Computed values

Task: estimate the optB88-vdW//rev-vdW-DF2 result for the surface reaction cod* → cyclo[CH₂CH₂CHCHCH₂CHCHCH]* + H* on the (111) facet of Pt (cod: 1,5-cyclooctadiene) (remark: not checked against measurements).
Answer: reaction energy (each species adsorbed separately) -0.20 eV

Q: What does RPBE//rev-vdW-DF2 give for the reaction SiCl3F* → SiCl2F* + Cl* on Ni/Si-terminated NiSi(010) (axes b < a < c) (remark: not checked against measurements)?
A: The reaction energy (each species adsorbed separately) is -0.73 eV.

Q: What does r2SCAN + one-dimensional multiphonon theory with HSE06 coupling give for La on Al's site next to a vacancy of O in alpha-Al2O3 (space group R-3c) (net spin 0 μB at charge 0 and 1 μB at charge -1) (remark: such values missed their lab check badly, and real capture can be far faster)?
A: The direct multiphonon capture cross-section at 300 K (electron capture at charge 0) is 6.5e-17 cm².

Task: estimate the ωB97X-D3(BJ) result for an intermediate of the gas-phase ligand exchange Co(Me-amd)2 + SiH2Cl2 → Co(Me-amd)Cl + SiH2ClN(C(CH3)(NCH3))(CH3) (quartet, with both the old and the new bonds; Me-amd: N,N'-dimethylacetamidinate).
Answer: Co-N distance (bond that the reaction breaks) 1.98 Å, Co-N Mayer bond order (bond that the reaction breaks) 0.59, Si-Cl distance (bond that the reaction breaks) 2.12 Å, Si-Cl Mayer bond order (bond that the reaction breaks) 0.95, Co-Cl distance (bond that the reaction forms) 2.62 Å and Co-Cl Mayer bond order (bond that the reaction forms) 0.27